First-principles data

formula & case & functional & remark & result \\
\hline
a-SiO$_2$ slab with 4.1 surface OH per nm² & tricarbonyl(cycloheptatriene)molybdenum adsorbed on a full inhibitor layer of butylphosphonic acid (bound by BuPO3H2 + OH* → PC4H10O3* + H2O; 3.4 per nm²), 1.45 nm² periodic slab model & transition-state theory on optB88-vdW//r2SCAN+rVV10 & not checked against measurements; one patch of a glass that a learned potential made; the slab has a lower form; with estimated vibrations & Arrhenius activation energy of molecular desorption at 250 °C 0.75 eV; log10 k$_{des}$ (k$_{des}$ in s⁻¹) for desorption of the intact molecule at 150 °C 9.0; log10 k$_{des}$ (k$_{des}$ in s⁻¹) for desorption of the intact molecule at 250 °C 10.7; log10 k$_{des}$ (k$_{des}$ in s⁻¹) for desorption of the intact molecule at 350 °C 11.8 \\
clean Ru(0001) & WCl5 adsorbed, 1.01 nm² periodic slab model & transition-state theory on optB88-vdW//r2SCAN+rVV10 & not checked against measurements & Arrhenius activation energy of molecular desorption at 250 °C 4.48 eV; log10 k$_{des}$ (k$_{des}$ in s⁻¹) for desorption of the intact molecule at 150 °C -34.8; log10 k$_{des}$ (k$_{des}$ in s⁻¹) for desorption of the intact molecule at 250 °C -24.5; log10 k$_{des}$ (k$_{des}$ in s⁻¹) for desorption of the intact molecule at 350 °C -17.6; log10 k$_{des}$ (k$_{des}$ in s⁻¹) for desorption of the intact molecule at 450 °C -12.7 \\
TiN (100), bare & bis(ethylcyclopentadienyl)ruthenium adsorbed on a full inhibitor layer of pyridine (bound by pyridine → C5H4N* + ½ H2; 4.5 per nm²), less one molecule per cell,, 1.78 nm² periodic slab model & transition-state theory on r2SCAN+rVV10 & not checked against measurements; its electronic state is in doubt; with estimated vibrations & Arrhenius activation energy of molecular desorption at 250 °C 0.55 eV; log10 of the frequency factor for molecular desorption in s⁻¹ at 250 °C 18.2; log10 k$_{des}$ (k$_{des}$ in s⁻¹) for desorption of the intact molecule at 150 °C 11.7; log10 k$_{des}$ (k$_{des}$ in s⁻¹) for desorption of the intact molecule at 250 °C 13.0 \\
clean Mo(110) & H2O adsorbed on a full inhibitor layer of trimethoxy(propyl)silane (bound by Si(nPr)(OMe)3 → SiC5H13O2* + CH2O* + ½ H2; 2.0 per nm²), 1.54 nm² periodic slab model & transition-state theory on optB88-vdW//r2SCAN+rVV10 & r2SCAN+rVV10 missed its lab check on layers' densities and losses & Arrhenius activation energy of molecular desorption at 250 °C 0.38 eV; log10 k$_{des}$ (k$_{des}$ in s⁻¹) for desorption of the intact molecule at 150 °C 11.9; log10 k$_{des}$ (k$_{des}$ in s⁻¹) for desorption of the intact molecule at 250 °C 12.8 \\
amorphous Si$_3$N$_4$ with 4.3×10¹⁴ cm⁻² NH$_2$ and 4.3×10¹⁴ cm⁻² NH & tetrakis(dimethylamido)molybdenum adsorbed on a full inhibitor layer of acetic acid (bound by AcOH + NH2* → C2H3O2* + NH3; 4.3 per nm²), less one molecule per cell,, 1.16 nm² periodic slab model & transition-state theory on r2SCAN+rVV10 & not checked against measurements; one patch of a glass that a learned potential made; the slab has a lower form; with estimated vibrations & Arrhenius activation energy of molecular desorption at 250 °C 0.70 eV; log10 of the frequency factor for molecular desorption in s⁻¹ at 250 °C 18.6; log10 k$_{des}$ (k$_{des}$ in s⁻¹) for desorption of the intact molecule at 150 °C 10.3; log10 k$_{des}$ (k$_{des}$ in s⁻¹) for desorption of the intact molecule at 250 °C 11.9; log10 k$_{des}$ (k$_{des}$ in s⁻¹) for desorption of the intact molecule at 350 °C 13.0 \\
clean Pt(111) & bis(dimethylamino)dimethylsilane adsorbed, 1.07 nm² periodic slab model & transition-state theory on rev-vdW-DF2//r2SCAN+rVV10 & this method missed its lab check on desorption; its electronic state is in doubt & Arrhenius activation energy of molecular desorption at 250 °C 1.50 eV; log10 k$_{des}$ (k$_{des}$ in s⁻¹) for desorption of the intact molecule at 150 °C 2.9; log10 k$_{des}$ (k$_{des}$ in s⁻¹) for desorption of the intact molecule at 250 °C 6.4; log10 k$_{des}$ (k$_{des}$ in s⁻¹) for desorption of the intact molecule at 350 °C 8.7; log10 k$_{des}$ (k$_{des}$ in s⁻¹) for desorption of the intact molecule at 450 °C 10.3 \\
bare Cu(111) & CF3COOH adsorbed, 0.88 nm² cell & transition-state theory on r2SCAN+rVV10 & - & Arrhenius activation energy of molecular desorption at 250 °C 0.51 eV; log10 of the frequency factor for molecular desorption in s⁻¹ at 250 °C 16.8; log10 k$_{des}$ (k$_{des}$ in s⁻¹) for desorption of the intact molecule at 150 °C 10.7; log10 k$_{des}$ (k$_{des}$ in s⁻¹) for desorption of the intact molecule at 250 °C 11.9; log10 k$_{des}$ (k$_{des}$ in s⁻¹) for desorption of the intact molecule at 350 °C 12.7 \\
a-HfO$_2$ slab with 6.7 surface OH per nm² & acetylacetone (enol) adsorbed, 1.19 nm² periodic slab model & transition-state theory on HSE06-D3(BJ)//r2SCAN+rVV10 & not checked against measurements; one patch of a glass that a learned potential made & Arrhenius activation energy of molecular desorption at 250 °C 1.33 eV; log10 k$_{des}$ (k$_{des}$ in s⁻¹) for desorption of the intact molecule at 150 °C 2.2; log10 k$_{des}$ (k$_{des}$ in s⁻¹) for desorption of the intact molecule at 250 °C 5.2; log10 k$_{des}$ (k$_{des}$ in s⁻¹) for desorption of the intact molecule at 350 °C 7.2; log10 k$_{des}$ (k$_{des}$ in s⁻¹) for desorption of the intact molecule at 450 °C 8.7 \\
a-Al$_2$O$_3$ slab with 7.2 surface OH per nm² & tetrakis(dimethylamido)hafnium adsorbed on a full inhibitor layer of aniline (bound by aniline + OH* → C6H6N* + H2O; 4.5 per nm²), less one molecule per cell,, 1.11 nm² periodic slab model & transition-state theory on optB88-vdW//r2SCAN+rVV10 & not checked against measurements; one patch of a glass that a learned potential made; the slab has a lower form; with estimated vibrations & Arrhenius activation energy of molecular desorption at 250 °C 0.88 eV; log10 k$_{des}$ (k$_{des}$ in s⁻¹) for desorption of the intact molecule at 150 °C 8.5; log10 k$_{des}$ (k$_{des}$ in s⁻¹) for desorption of the intact molecule at 250 °C 10.6; log10 k$_{des}$ (k$_{des}$ in s⁻¹) for desorption of the intact molecule at 350 °C 11.9 \\
bare W(110) & HfCl4 adsorbed on a full inhibitor layer of butanal (bound by butanal → C4H7O* + ½ H2; 4.0 per nm²), less one molecule per cell,, 1.48 nm² cell & transition-state theory on r2SCAN+rVV10 & not checked against measurements; with estimated vibrations & Arrhenius activation energy of molecular desorption at 250 °C 2.31 eV; log10 of the frequency factor for molecular desorption in s⁻¹ at 250 °C 18.3; log10 k$_{des}$ (k$_{des}$ in s⁻¹) for desorption of the intact molecule at 150 °C -9.2; log10 k$_{des}$ (k$_{des}$ in s⁻¹) for desorption of the intact molecule at 250 °C -3.9; log10 k$_{des}$ (k$_{des}$ in s⁻¹) for desorption of the intact molecule at 350 °C -0.4 \\